Relaxed structures from a DFT study of these cases:
- an O vacancy with added N near the interface of amorphous HfO2 on amorphous In2O3
- an O vacancy near the interface of amorphous HfO2 on amorphous In2O3

They can include metastable forms and reference structures, such as a clean host or a free molecule. Learned potentials proposed many of the starting structures, and made any amorphous part.

A periodic cell (Hf40In52NO157, charge +5), relaxed in r2SCAN:
250
Lattice="11 0 0 0 11 0 0 0 26.2338" pbc="T T T"
Hf 7.714 8.132 0.21
Hf 5.656 5.43 0.327
O 9.524 7.168 0.283
O 5.802 9.456 0.287
O 10.912 4.602 0.545
In 1.819 5.658 0.472
O 3.935 6.379 0.481
In 9.783 0.214 0.648
O 1.022 0.836 0.575
O 7.676 0.899 0.748
O 2.647 3.672 1.003
O 2.722 9.695 1.118
In 4.199 8.264 1.262
In 5.662 0.336 1.39
In 0.711 2.861 1.387
O 3.72 1.273 1.588
O 6.552 7.121 1.596
O 8.646 9.383 1.642
In 10.754 8.32 1.832
O 9.871 1.965 1.921
In 7.87 2.8 1.985
O 1.551 7.22 1.984
O 5.519 4.587 2.117
In 2.072 0.152 2.469
O 6.03 2.006 2.66
In 4.132 3.061 2.683
O 8.125 4.646 3.074
O 0.955 4.828 3.064
O 0.161 10.18 3.068
O 1.305 1.957 3.323
O 4.291 7.454 3.315
In 7.453 9.23 3.288
O 5.559 10.182 3.271
In 10.027 5.392 3.423
In 6.232 6.058 3.424
In 2.379 6.396 3.687
O 10.037 7.501 3.7
In 10.242 1.403 3.962
O 8.198 1.913 4.041
O 3.447 4.509 4.171
O 7.062 7.633 4.462
In 6.271 0.924 4.558
O 2.597 10.488 4.55
O 4.231 1.971 4.651
In 1.538 3.581 4.68
In 4.199 9.02 4.772
O 10.353 3.397 4.89
In 0.697 9.443 4.981
O 7.821 10.396 4.969
In 8.05 3.696 5.135
O 2.185 7.909 5.18
O 6.276 5.058 5.349
O 9.102 5.523 5.493
In 8.852 7.546 5.561
O 10.666 0.436 5.764
In 4.732 3.677 5.791
O 1.337 5.4 5.93
In 3.121 0.838 6.13
O 6.622 2.439 6.168
O 5.033 10.697 6.206
O 1.791 2.606 6.537
O 10.269 8.847 6.473
O 4.536 7.906 6.621
In 10.581 4.732 6.713
In 8.935 10.524 6.671
In 2.604 6.741 7.001
In 5.941 6.319 7.081
O 4.13 5.16 7.215
O 7.517 7.81 7.174
O 4.169 2.28 7.482
In 0.258 1.547 7.575
O 9.801 3.066 7.715
O 1.817 10.957 7.686
In 5.957 1.326 7.819
In 5.626 9.345 7.828
O 7.351 10.746 8.073
O 9.657 5.866 8.258
In 2.825 3.577 8.357
O 1.455 7.786 8.356
O 9.991 0.043 8.541
In 0.394 9.468 8.601
O 7.144 5.121 8.702
O 1.901 5.324 8.856
In 8.066 7.152 9.105
O 5.916 7.716 9.123
O 4.64 10.911 9.105
O 1.407 2.209 9.384
In 8.958 4.019 9.368
In 0.229 6.454 9.488
O 6.639 2.133 9.645
In 2.646 0.447 9.659
O 9.878 8.204 9.756
In 8.42 0.319 9.988
O 4.071 4.097 10.087
In 6.029 4.114 10.119
O 1.392 10.003 10.455
O 9.283 2.198 10.626
O 10.444 4.798 10.628
In 2.897 5.686 10.715
O 6.729 10.181 10.867
In 5.461 0.847 10.958
O 3.743 7.57 11.032
In 0.33 2.867 11.129
In 5.709 8.327 11.108
O 7.656 7.328 11.291
O 3.538 1.31 11.41
O 1.117 6.834 11.444
O 7.462 4.452 11.569
In 9.558 8.348 11.812
O 9.117 10.422 11.847
O 1.936 4.155 11.858
In 2.076 8.664 11.877
O 6.747 1.36 12.492
In 8.303 2.761 12.539
O 0.88 1.534 12.779
In 0.231 5.439 12.805
In 2.879 2.514 13.009
O 10.222 3.663 13.037
In 7.637 6.001 12.983
O 5.966 8.817 13.146
O 0.212 8.956 13.126
O 4.489 4.367 13.208
O 4.323 6.485 13.163
In 7.315 10.455 13.203
O 9.537 6.814 13.282
In 10.479 10.924 13.368
O 3.278 9.238 13.451
N 3.86 5.45 13.618
O 9.237 1.52 14.036
O 7.285 3.549 14.354
O 1.645 3.807 14.376
O 8.912 9.447 14.513
O 3.742 1.228 14.557
O 6.372 6.134 14.626
Hf 0.125 2.565 14.665
O 0.739 6.35 14.694
Hf 4.725 8.316 14.704
In 2.359 10.584 14.732
Hf 10.527 8.038 15.063
O 6.945 0.362 15.154
O 0.536 0.492 15.161
Hf 5.561 4.188 15.202
Hf 2.32 5.408 15.559
O 1.311 8.856 15.554
Hf 8.057 2.137 15.727
O 9.727 3.547 15.741
O 6.427 8.541 15.779
O 3.692 3.879 15.934
O 3.462 7.109 15.912
O 3.988 9.796 15.973
O 9.101 6.448 16.148
Hf 5.005 0.658 16.205
O 6.018 2.546 16.412
Hf 8.131 9.989 16.462
O 9.231 0.74 16.609
O 0.975 2.405 16.641
Hf 7.179 6.852 16.606
O 10.042 9.137 16.812
O 5.867 5.233 16.873
Hf 9.424 4.719 17.328
Hf 2.322 8.502 17.259
O 1.794 5.017 17.376
Hf 0.167 0.764 17.458
O 6.313 10.723 17.482
O 3.698 1.144 17.616
O 8.159 3.156 17.602
Hf 2.64 3.049 17.73
O 7.864 8.339 17.794
O 1.545 10.33 17.82
O 0.78 7.44 18.013
Hf 6.415 3.888 18.267
O 7.749 5.582 18.355
O 4.489 3.424 18.583
O 10.68 4.469 18.776
O 8.577 10.334 18.788
Hf 10.028 8.598 18.856
O 1.556 1.621 18.973
O 10.127 1.571 19.048
O 3.26 9.008 19.031
Hf 6.635 9.66 19.131
O 5.883 7.81 19.3
Hf 2.982 0.089 19.392
Hf 1.27 5.826 19.378
O 3.202 6.263 19.539
O 2.178 3.863 19.633
O 9.059 7.268 19.94
O 4.992 10.63 19.951
Hf 0.264 2.926 20.157
O 6.158 4.483 20.206
O 10.581 9.938 20.231
Hf 7.175 6.44 20.302
Hf 8.974 0.596 20.425
O 7.214 1.827 20.54
O 0.499 7.455 20.525
Hf 4.057 7.703 20.458
Hf 4.122 3.634 20.566
O 3.724 1.664 20.761
O 7.255 10.248 21.037
O 0.332 4.905 21.166
O 1.992 10.715 21.19
O 8.49 5.121 21.286
O 9.601 2.481 21.356
O 5.484 6.733 21.494
Hf 5.667 0.759 21.557
Hf 0.883 9.085 21.721
Hf 9.944 6.516 21.844
Hf 7.485 3.494 21.859
O 1.117 2.453 21.986
O 3.222 4.71 21.981
O 7.819 7.562 22.04
O 2.798 8.076 21.985
O 5.398 2.822 22.184
O 9.354 0.119 22.37
O 10.036 8.514 22.614
O 4.273 10.923 22.732
Hf 2.491 1.052 22.823
Hf 8.081 9.555 22.89
Hf 1.349 4.426 23.018
O 0.739 6.481 23.107
O 6.463 4.814 23.164
Hf 10.242 1.776 23.314
Hf 6.435 6.84 23.396
O 6.801 0.349 23.49
O 8.246 2.814 23.552
Hf 4.46 4.386 23.623
O 6.172 8.867 23.634
O 0.827 0.586 23.828
O 2.995 2.818 23.804
O 1.179 9.043 23.803
O 9.332 6.252 23.908
O 4.532 6.435 23.93
Hf 2.619 7.311 23.969
O 10.812 3.636 24.053
O 2.494 5.218 24.519
Hf 5.018 10.303 24.539
Hf 10.478 7.879 24.674
O 8.595 9.005 24.788
O 3.138 0.433 24.858
O 9.339 1.106 25.034
O 3.52 8.9 24.95
Hf 7.413 1.765 25.087
In 9.408 4.722 25.337
O 6.917 6.552 25.381
O 4.981 3.853 25.508
Hf 1.757 10.12 25.535
O 5.471 1.111 25.579
O 1.263 7.341 25.565
In 3.525 2.247 25.87
O 7.78 3.637 26.189
O 10.868 9.5 26.224

A periodic cell (Hf40In52NO157, charge +4, net moment 1 μB), relaxed in r2SCAN:
250
Lattice="11 0 0 0 11 0 0 0 26.2338" pbc="T T T"
Hf 7.715 8.133 0.2
Hf 5.616 5.457 0.311
O 9.519 7.166 0.282
O 5.804 9.471 0.28
In 1.806 5.666 0.492
O 3.906 6.407 0.486
In 9.785 0.212 0.647
O 1.024 0.836 0.576
O 10.9 4.604 0.559
O 7.678 0.895 0.752
O 2.643 3.678 1.002
O 2.732 9.697 1.121
In 4.222 8.279 1.291
In 5.659 0.35 1.385
In 0.712 2.859 1.385
O 3.717 1.283 1.589
O 6.511 7.155 1.591
O 8.646 9.38 1.638
In 10.749 8.325 1.838
O 9.871 1.964 1.92
In 7.87 2.806 1.979
O 1.542 7.229 2
O 5.509 4.606 2.101
In 2.072 0.154 2.47
O 6.027 2.021 2.657
In 4.13 3.076 2.682
O 8.118 4.656 3.066
O 0.966 4.836 3.067
O 0.163 10.181 3.075
O 1.306 1.964 3.321
O 4.285 7.464 3.335
In 7.441 9.243 3.278
O 5.547 10.192 3.26
In 10.028 5.379 3.414
In 6.227 6.067 3.42
In 2.369 6.412 3.711
O 10.025 7.485 3.683
In 10.24 1.418 3.963
O 8.196 1.933 4.04
O 3.451 4.522 4.17
O 7.062 7.644 4.448
In 6.264 0.938 4.557
O 2.598 10.509 4.555
O 4.23 1.987 4.654
In 1.545 3.589 4.685
In 4.193 9.032 4.793
O 10.357 3.415 4.875
In 0.708 9.471 5.001
O 7.817 10.418 4.951
In 8.044 3.71 5.14
O 2.19 7.928 5.2
O 6.278 5.071 5.346
O 9.102 5.528 5.494
In 8.857 7.553 5.54
O 10.661 0.457 5.765
In 4.729 3.694 5.798
O 1.354 5.412 5.941
In 3.12 0.86 6.142
O 6.617 2.447 6.168
O 5.026 10.707 6.201
O 1.794 2.623 6.541
O 10.257 8.867 6.45
O 4.545 7.918 6.635
In 10.587 4.752 6.713
In 8.925 10.535 6.662
In 2.621 6.751 7.037
In 5.96 6.33 7.101
O 4.151 5.172 7.218
O 7.548 7.807 7.162
O 4.166 2.306 7.497
In 0.259 1.565 7.581
O 9.801 3.081 7.704
O 1.809 10.972 7.683
In 5.951 1.336 7.82
In 5.621 9.355 7.848
O 7.342 10.752 8.057
O 9.698 5.874 8.273
O 1.413 7.807 8.316
In 2.846 3.615 8.409
O 9.975 0.059 8.533
In 0.374 9.485 8.614
O 7.17 5.114 8.698
O 1.996 5.393 8.911
In 8.102 7.155 9.098
O 5.958 7.7 9.103
O 4.631 10.922 9.088
O 1.413 2.232 9.381
In 8.985 4.029 9.382
In 0.281 6.452 9.514
O 6.645 2.119 9.648
In 2.64 0.46 9.66
O 9.9 8.204 9.765
In 8.409 0.331 9.993
O 4.102 4.128 10.118
In 6.057 4.108 10.126
O 1.361 10.04 10.457
O 9.299 2.198 10.626
O 10.473 4.798 10.631
In 2.991 5.735 10.839
O 6.723 10.175 10.831
O 3.723 7.702 10.868
In 5.454 0.836 10.961
In 0.346 2.871 11.147
In 5.706 8.317 11.093
O 7.671 7.329 11.284
O 3.537 1.32 11.402
O 7.514 4.447 11.544
O 1.146 6.843 11.472
In 9.573 8.348 11.819
O 9.112 10.419 11.846
O 1.938 4.165 11.854
In 2.09 8.687 11.853
O 6.77 1.341 12.47
In 8.313 2.756 12.545
O 0.893 1.538 12.79
In 0.278 5.432 12.835
In 2.923 2.566 13.013
O 10.225 3.669 13.043
In 7.669 5.993 12.965
O 5.966 8.816 13.123
O 0.22 8.966 13.126
O 4.492 4.25 13.225
O 4.162 6.465 13.162
In 7.316 10.441 13.204
O 9.568 6.808 13.277
O 3.278 9.245 13.436
In 10.485 10.93 13.361
N 3.902 5.382 13.813
O 9.237 1.515 14.039
O 7.276 3.537 14.345
O 1.631 3.812 14.384
O 3.745 1.22 14.546
O 8.905 9.432 14.51
O 6.424 6.124 14.598
Hf 4.701 8.258 14.646
Hf 0.125 2.562 14.67
O 0.757 6.346 14.726
In 2.361 10.586 14.723
O 6.936 0.356 15.144
Hf 5.516 4.199 15.127
Hf 10.537 8.025 15.064
O 0.532 0.488 15.165
Hf 2.365 5.393 15.565
O 1.304 8.865 15.553
Hf 8.035 2.14 15.727
O 9.715 3.54 15.747
O 6.395 8.523 15.749
O 3.666 3.806 15.997
O 3.447 7.126 15.961
O 3.978 9.78 15.952
O 9.111 6.446 16.148
Hf 4.99 0.647 16.189
O 5.998 2.548 16.39
Hf 8.119 9.981 16.447
O 9.212 0.732 16.61
Hf 7.165 6.844 16.562
O 0.957 2.397 16.651
O 5.814 5.263 16.837
O 10.036 9.136 16.814
Hf 2.334 8.5 17.243
Hf 9.413 4.718 17.324
O 1.802 5.01 17.392
Hf 0.153 0.749 17.454
O 6.311 10.717 17.472
O 3.688 1.116 17.616
O 8.13 3.165 17.598
Hf 2.637 3.038 17.716
O 7.836 8.335 17.773
O 1.538 10.325 17.827
O 0.785 7.439 18.017
Hf 6.371 3.912 18.206
O 7.723 5.59 18.328
O 4.48 3.387 18.598
O 10.668 4.463 18.779
Hf 10.032 8.588 18.846
O 8.575 10.316 18.796
O 1.541 1.601 18.985
O 10.112 1.565 19.046
O 3.251 8.991 19.043
Hf 6.631 9.654 19.118
O 5.877 7.81 19.323
Hf 2.97 0.079 19.382
Hf 1.274 5.812 19.365
O 2.169 3.849 19.643
O 3.21 6.234 19.561
O 9.063 7.247 19.924
O 4.988 10.636 19.939
Hf 0.261 2.916 20.149
O 6.158 4.472 20.181
O 10.583 9.923 20.231
Hf 7.171 6.425 20.28
Hf 8.971 0.583 20.423
O 0.502 7.441 20.53
Hf 4.056 7.685 20.465
O 7.218 1.803 20.56
Hf 4.115 3.627 20.564
O 3.711 1.656 20.775
O 7.244 10.233 21.037
O 0.327 4.897 21.171
O 1.99 10.7 21.199
O 8.483 5.115 21.284
O 9.601 2.473 21.355
Hf 5.657 0.749 21.546
O 5.485 6.704 21.502
Hf 0.884 9.072 21.72
Hf 7.483 3.481 21.846
Hf 9.942 6.507 21.832
O 1.109 2.444 21.993
O 3.218 4.705 21.991
O 7.819 7.559 22.026
O 2.801 8.058 21.998
O 5.396 2.817 22.178
O 9.353 0.108 22.37
O 10.035 8.505 22.613
O 4.274 10.911 22.733
Hf 2.492 1.042 22.818
Hf 8.075 9.546 22.881
Hf 1.345 4.421 23.018
O 0.727 6.473 23.12
O 6.468 4.793 23.175
Hf 10.245 1.768 23.307
Hf 6.452 6.819 23.388
O 6.801 0.328 23.497
O 8.244 2.794 23.539
Hf 4.462 4.376 23.62
O 6.174 8.846 23.643
O 0.829 0.577 23.831
O 2.998 2.809 23.806
O 1.177 9.031 23.805
O 9.315 6.248 23.904
O 4.547 6.42 23.955
Hf 2.623 7.301 23.979
O 10.809 3.628 24.06
O 2.489 5.212 24.523
Hf 5.024 10.297 24.538
Hf 10.477 7.871 24.668
O 8.598 9.002 24.786
O 3.142 0.426 24.861
O 3.52 8.896 24.946
O 9.344 1.096 25.032
Hf 7.42 1.754 25.081
In 9.407 4.718 25.333
O 6.922 6.543 25.388
O 4.97 3.858 25.516
Hf 1.762 10.111 25.532
O 5.472 1.119 25.574
O 1.258 7.338 25.571
In 3.521 2.245 25.867
O 7.798 3.614 26.178
O 10.871 9.497 26.227

A periodic cell (Hf40In52NO157, charge +5), relaxed in r2SCAN:
250
Lattice="11 0 0 0 11 0 0 0 26.2338" pbc="T T T"
Hf 7.701 8.108 0.211
Hf 5.707 5.384 0.322
O 9.524 7.143 0.261
O 5.785 9.419 0.296
O 3.971 6.332 0.44
O 10.916 4.59 0.543
In 1.836 5.63 0.461
O 1.002 0.83 0.571
In 9.768 0.201 0.661
O 7.665 0.894 0.753
O 2.645 3.656 0.994
O 2.701 9.714 1.1
In 4.115 8.228 1.213
In 5.65 0.312 1.401
In 0.705 2.85 1.386
O 3.715 1.267 1.589
O 6.612 7.03 1.563
O 8.648 9.373 1.622
In 10.785 8.298 1.815
O 9.862 1.956 1.93
O 1.625 7.23 1.943
In 7.861 2.798 2
O 5.53 4.561 2.121
In 2.067 0.157 2.472
O 6.031 1.985 2.663
In 4.137 3.051 2.688
O 0.976 4.84 3.05
O 8.136 4.645 3.08
O 0.177 10.157 3.051
O 1.302 1.967 3.323
O 4.317 7.462 3.278
In 7.478 9.268 3.287
O 5.575 10.194 3.289
In 10.041 5.37 3.433
In 6.236 6.065 3.413
In 2.4 6.4 3.674
O 10.078 7.477 3.668
In 10.24 1.429 3.982
O 8.2 1.94 4.057
O 3.458 4.523 4.163
O 7.096 7.646 4.421
O 2.615 10.508 4.55
In 6.28 0.94 4.58
O 4.238 1.994 4.652
In 1.551 3.598 4.682
In 4.223 9.031 4.751
O 10.367 3.423 4.889
In 0.728 9.459 4.973
O 7.857 10.425 4.961
In 8.053 3.727 5.148
O 2.222 7.921 5.152
O 6.286 5.092 5.34
O 9.118 5.539 5.51
In 8.883 7.565 5.521
O 10.694 0.46 5.769
In 4.747 3.708 5.785
O 1.342 5.424 5.922
In 3.144 0.858 6.141
O 6.632 2.475 6.171
O 5.052 10.722 6.192
O 10.3 8.855 6.437
O 1.804 2.631 6.541
O 4.57 7.938 6.606
In 10.597 4.75 6.734
In 8.965 10.523 6.671
In 2.637 6.759 6.981
In 5.975 6.359 7.081
O 7.562 7.871 7.133
O 4.151 5.194 7.204
O 4.194 2.309 7.463
In 0.279 1.578 7.595
O 1.861 0.003 7.711
O 9.82 3.097 7.752
In 5.644 9.406 7.812
In 5.999 1.41 7.859
O 7.376 10.806 8.065
O 9.678 5.876 8.29
O 1.495 7.815 8.323
In 2.861 3.606 8.352
O 10.026 0.05 8.524
In 0.471 9.513 8.6
O 7.146 5.204 8.668
O 1.922 5.346 8.84
In 8.121 7.218 9.057
O 5.976 7.79 9.1
O 4.676 10.991 9.121
O 1.454 2.242 9.398
In 8.988 4.05 9.433
In 0.271 6.491 9.469
In 2.693 0.507 9.71
O 6.672 2.238 9.67
O 9.955 8.262 9.705
In 8.47 0.315 9.977
O 4.083 4.11 10.073
In 6.042 4.25 10.127
O 1.407 10.073 10.475
O 9.39 2.159 10.614
O 10.547 4.804 10.64
In 2.887 5.701 10.716
O 3.756 7.708 10.928
O 6.761 10.249 10.861
In 5.5 0.936 10.971
In 5.757 8.391 11.079
In 0.42 2.856 11.173
O 7.775 7.429 11.225
O 7.692 4.445 11.408
O 1.145 6.892 11.426
O 3.582 1.387 11.484
In 9.685 8.375 11.766
In 2.135 8.72 11.869
O 9.153 10.421 11.852
O 1.963 4.179 11.951
O 5.499 5.897 12.134
O 6.798 1.38 12.506
In 8.403 2.726 12.47
N 4.292 6.041 12.461
O 0.939 1.522 12.845
In 0.262 5.444 12.769
In 7.776 6.038 12.82
In 2.966 2.614 13.127
O 10.285 3.644 13.056
O 5.983 8.845 13.136
O 0.265 8.979 13.141
In 7.351 10.46 13.189
O 9.642 6.845 13.259
In 10.53 10.938 13.34
O 4.019 6.679 13.502
O 3.294 9.366 13.455
O 9.238 1.483 14.035
O 7.401 3.517 14.215
O 4.035 4.244 14.281
O 1.638 3.717 14.542
O 6.738 6.132 14.606
O 8.924 9.411 14.553
O 3.688 1.274 14.687
Hf 0.11 2.521 14.719
O 0.863 6.357 14.651
Hf 4.71 8.425 14.706
In 2.329 10.627 14.779
Hf 5.81 4.332 15.008
Hf 10.564 8.035 15.067
O 0.481 0.446 15.208
O 6.91 0.361 15.155
Hf 2.511 5.426 15.297
O 1.326 8.843 15.562
Hf 8.026 2.125 15.685
O 9.697 3.545 15.738
O 6.412 8.557 15.796
O 3.512 7.186 15.96
O 3.975 9.855 16.011
Hf 4.988 0.699 16.232
O 9.2 6.491 16.197
O 5.925 2.649 16.286
Hf 8.125 9.996 16.456
O 9.168 0.761 16.617
Hf 7.204 6.878 16.565
O 0.872 2.303 16.731
O 5.739 5.324 16.769
O 10.106 9.258 16.856
O 2.233 4.796 17.096
Hf 2.349 8.45 17.247
Hf 9.408 4.721 17.298
Hf 0.072 0.631 17.498
O 8.056 3.195 17.536
O 6.32 10.757 17.503
O 3.671 1.139 17.675
Hf 2.497 2.898 17.849
O 7.91 8.351 17.772
O 1.58 10.302 17.825
O 0.807 7.336 17.974
Hf 6.3 3.962 18.14
O 7.692 5.604 18.282
O 4.404 3.446 18.506
O 10.787 4.473 18.644
Hf 10.021 8.576 18.84
O 8.575 10.323 18.815
O 10.052 1.588 19.049
O 3.241 8.951 19.048
O 1.473 1.533 19.071
Hf 6.628 9.653 19.128
O 5.885 7.799 19.277
Hf 2.957 0.024 19.409
Hf 1.26 5.829 19.405
O 3.2 6.203 19.548
O 2.12 3.831 19.644
O 9.055 7.227 19.915
O 4.97 10.581 19.963
O 6.134 4.453 20.127
Hf 0.201 2.915 20.171
O 10.611 9.913 20.193
Hf 7.165 6.411 20.263
Hf 8.933 0.594 20.438
Hf 4.12 3.632 20.527
O 0.494 7.425 20.509
Hf 4.056 7.662 20.451
O 7.2 1.791 20.575
O 3.726 1.655 20.72
O 7.234 10.229 21.04
O 0.278 4.889 21.137
O 1.99 10.688 21.219
O 8.462 5.099 21.26
O 9.565 2.485 21.374
O 5.488 6.684 21.459
Hf 5.637 0.742 21.55
Hf 0.879 9.059 21.715
Hf 9.911 6.502 21.84
Hf 7.46 3.475 21.857
O 1.081 2.433 21.981
O 3.196 4.671 21.954
O 7.808 7.547 22.019
O 2.791 8.052 21.969
O 5.373 2.822 22.159
O 9.351 0.102 22.367
O 10.026 8.499 22.594
O 4.255 10.924 22.742
Hf 2.468 1.045 22.831
Hf 8.064 9.543 22.887
Hf 1.33 4.412 23.009
O 0.735 6.464 23.072
O 6.446 4.8 23.151
Hf 10.217 1.769 23.329
Hf 6.418 6.828 23.372
O 6.788 0.333 23.5
O 8.217 2.797 23.553
Hf 4.441 4.375 23.604
O 6.149 8.855 23.61
O 0.81 0.584 23.85
O 2.973 2.809 23.797
O 1.168 9.032 23.794
O 9.328 6.237 23.891
O 4.506 6.43 23.87
O 10.79 3.634 24.048
Hf 2.603 7.298 23.959
O 2.486 5.201 24.498
Hf 5.007 10.286 24.542
Hf 10.465 7.871 24.666
O 8.582 8.983 24.775
O 3.13 0.429 24.856
O 9.321 1.102 25.045
O 3.501 8.883 24.956
Hf 7.392 1.758 25.097
O 6.909 6.544 25.344
In 9.401 4.737 25.357
O 4.987 3.826 25.478
O 1.242 7.3 25.548
Hf 1.733 10.134 25.525
O 5.461 1.084 25.589
In 3.528 2.238 25.868
O 7.753 3.658 26.2
O 10.856 9.484 26.211

A periodic cell (Hf40In52NO157, charge +4, net moment 1 μB), relaxed in r2SCAN:
250
Lattice="11 0 0 0 11 0 0 0 26.2338" pbc="T T T"
Hf 7.7 8.113 0.208
Hf 5.692 5.401 0.319
O 9.519 7.144 0.258
O 5.783 9.429 0.291
O 3.961 6.352 0.44
In 1.833 5.64 0.473
O 1.002 0.835 0.569
O 10.912 4.596 0.551
In 9.77 0.204 0.66
O 7.666 0.897 0.753
O 2.644 3.664 0.991
O 2.709 9.722 1.097
In 4.125 8.239 1.238
In 5.648 0.322 1.399
In 0.706 2.853 1.387
O 3.713 1.278 1.589
O 6.594 7.048 1.561
O 8.648 9.377 1.618
In 10.788 8.303 1.819
O 9.861 1.959 1.93
In 7.861 2.807 2.001
O 1.631 7.24 1.952
O 5.526 4.576 2.117
In 2.068 0.161 2.474
O 6.03 1.995 2.659
In 4.138 3.062 2.69
O 8.132 4.657 3.074
O 0.989 4.848 3.051
O 0.184 10.154 3.051
O 1.302 1.974 3.319
O 4.318 7.474 3.293
In 7.475 9.285 3.283
O 5.571 10.203 3.279
In 10.046 5.36 3.428
In 6.235 6.076 3.418
In 2.396 6.414 3.695
O 10.074 7.464 3.652
In 10.235 1.444 3.986
O 8.196 1.962 4.056
O 3.464 4.536 4.163
O 7.104 7.66 4.412
In 6.272 0.951 4.585
O 2.615 10.527 4.551
O 4.239 2.009 4.652
In 1.561 3.602 4.688
In 4.225 9.045 4.775
O 10.374 3.439 4.872
O 7.859 10.452 4.945
In 0.738 9.482 4.987
In 8.048 3.742 5.156
O 2.228 7.936 5.165
O 6.292 5.111 5.347
O 9.126 5.542 5.508
In 8.889 7.566 5.51
O 10.687 0.469 5.766
In 4.748 3.726 5.791
O 1.36 5.429 5.932
In 3.148 0.873 6.153
O 6.631 2.484 6.171
O 5.042 10.717 6.18
O 10.293 8.868 6.413
O 1.803 2.638 6.543
O 4.575 7.949 6.622
In 10.606 4.759 6.734
In 8.952 10.523 6.67
In 2.658 6.765 7.008
In 5.986 6.373 7.12
O 7.591 7.878 7.131
O 4.169 5.202 7.208
O 4.194 2.331 7.459
In 0.277 1.582 7.598
O 1.853 0.006 7.707
O 9.814 3.099 7.73
In 6.003 1.445 7.877
In 5.624 9.421 7.855
O 7.358 10.817 8.053
O 9.714 5.876 8.296
O 1.467 7.824 8.284
In 2.884 3.628 8.397
O 10.009 0.049 8.513
In 0.459 9.516 8.605
O 7.166 5.199 8.67
O 2.016 5.398 8.897
O 4.658 0.013 9.091
In 8.156 7.223 9.05
O 5.986 7.761 9.083
O 1.459 2.249 9.39
In 9 4.042 9.432
In 0.32 6.474 9.483
In 2.68 0.506 9.716
O 6.662 2.242 9.692
O 9.992 8.26 9.696
In 8.45 0.287 9.987
O 4.109 4.097 10.102
In 6.061 4.291 10.172
O 1.375 10.091 10.481
O 9.403 2.126 10.599
O 10.576 4.78 10.62
In 2.98 5.731 10.823
O 6.732 10.184 10.823
O 3.704 7.767 10.87
In 5.494 0.891 10.962
In 5.735 8.274 11.105
In 0.421 2.851 11.17
O 7.84 7.434 11.193
O 7.76 4.415 11.376
O 3.579 1.357 11.488
O 1.132 6.886 11.453
In 9.727 8.352 11.759
O 1.973 4.161 11.945
In 2.127 8.722 11.858
O 9.146 10.393 11.854
O 5.626 6.064 12.013
O 6.825 1.319 12.467
In 8.401 2.69 12.451
N 4.424 5.804 12.561
O 0.931 1.521 12.849
In 0.279 5.42 12.791
In 7.778 6.027 12.771
O 10.258 3.634 13.035
In 2.951 2.599 13.13
O 5.969 8.838 13.142
O 0.267 8.989 13.154
In 7.346 10.414 13.179
O 9.65 6.831 13.265
In 10.518 10.937 13.34
O 3.266 9.347 13.462
O 4.126 6.523 13.659
O 9.232 1.475 14.038
O 7.34 3.44 14.177
O 3.986 4.063 14.417
O 1.555 3.785 14.504
O 6.848 6.07 14.613
O 0.895 6.389 14.633
O 8.907 9.39 14.562
O 3.664 1.235 14.676
Hf 0.09 2.533 14.709
Hf 4.668 8.377 14.662
In 2.307 10.604 14.789
Hf 5.8 4.328 14.983
O 6.897 0.352 15.146
Hf 10.562 8.012 15.062
O 0.468 0.452 15.214
Hf 2.561 5.443 15.259
O 1.302 8.847 15.586
Hf 8.004 2.121 15.679
O 9.661 3.555 15.719
O 6.375 8.519 15.785
O 3.475 7.202 16.018
O 3.957 9.838 16.015
Hf 4.968 0.677 16.209
O 9.24 6.507 16.22
O 5.924 2.65 16.288
Hf 8.111 9.993 16.444
Hf 7.207 6.87 16.531
O 9.147 0.759 16.62
O 0.857 2.32 16.721
O 5.73 5.33 16.747
O 10.101 9.289 16.867
O 2.252 4.798 17.068
Hf 9.406 4.723 17.291
Hf 2.345 8.454 17.255
Hf 0.064 0.632 17.477
O 8.052 3.196 17.538
O 6.307 10.744 17.491
O 3.665 1.149 17.662
Hf 2.494 2.919 17.825
O 7.902 8.351 17.762
O 1.579 10.321 17.829
O 0.79 7.349 17.998
Hf 6.29 3.966 18.115
O 7.684 5.606 18.268
O 4.399 3.447 18.507
O 10.783 4.473 18.644
Hf 10.003 8.58 18.824
O 8.557 10.325 18.825
O 10.05 1.583 19.046
O 1.47 1.549 19.062
O 3.227 8.959 19.072
Hf 6.616 9.659 19.12
O 5.876 7.808 19.293
Hf 2.947 0.039 19.395
Hf 1.25 5.837 19.406
O 2.116 3.841 19.635
O 3.193 6.205 19.553
O 9.059 7.213 19.908
O 4.966 10.609 19.947
O 6.134 4.453 20.116
Hf 0.202 2.915 20.159
Hf 7.163 6.409 20.245
O 10.6 9.905 20.192
Hf 8.929 0.595 20.434
Hf 4.113 3.642 20.519
O 0.499 7.418 20.536
Hf 4.051 7.66 20.458
O 7.198 1.793 20.578
O 3.714 1.667 20.728
O 7.217 10.234 21.044
O 0.272 4.89 21.14
O 1.983 10.697 21.217
O 8.453 5.105 21.265
O 9.565 2.488 21.369
Hf 5.628 0.75 21.54
O 5.486 6.67 21.46
Hf 0.874 9.065 21.712
Hf 9.907 6.506 21.836
Hf 7.455 3.478 21.851
O 1.076 2.438 21.981
O 3.189 4.677 21.954
O 7.804 7.557 22.009
O 2.79 8.054 21.98
O 5.37 2.83 22.154
O 9.348 0.104 22.366
O 10.023 8.503 22.596
O 4.255 10.926 22.738
Hf 2.467 1.049 22.823
Hf 8.057 9.546 22.883
Hf 1.325 4.416 23.009
O 0.723 6.461 23.089
O 6.447 4.796 23.161
Hf 10.216 1.772 23.321
Hf 6.424 6.824 23.364
O 6.788 0.33 23.509
O 8.215 2.792 23.545
Hf 4.438 4.378 23.601
O 6.146 8.851 23.612
O 0.81 0.586 23.844
O 2.972 2.812 23.796
O 1.162 9.033 23.796
O 9.313 6.242 23.889
O 4.51 6.432 23.874
Hf 2.603 7.3 23.964
O 10.786 3.637 24.052
O 2.484 5.204 24.499
Hf 5.008 10.29 24.541
Hf 10.463 7.872 24.663
O 8.58 8.987 24.774
O 3.13 0.434 24.853
O 3.498 8.89 24.949
O 9.325 1.104 25.043
Hf 7.395 1.758 25.095
O 6.906 6.548 25.344
In 9.4 4.745 25.358
O 4.979 3.837 25.48
Hf 1.735 10.136 25.522
O 5.459 1.094 25.587
O 1.239 7.305 25.553
In 3.526 2.244 25.866
O 7.759 3.654 26.195
O 10.858 9.487 26.212
